According to GGA-PBEsol, a neutral vacancy on the S sublattice (V_S) in Hg4TeS3 (P-43m) (32 atoms per supercell) has a mean outward displacement of first-shell atoms from the defect site of 0.118 angstrom and a displacement d_max of the most displaced host atom of 0.792 angstrom.
At the GGA-PBEsol level, a neutral Ti antisite on the Al site (Ti_Al) in Ti2CuAl (P4/mmm) (32 atoms per supercell) shows a mean outward displacement of first-shell atoms from the defect site of 0.030 angstrom and a displacement d_max of the most displaced host atom of 0.071 angstrom.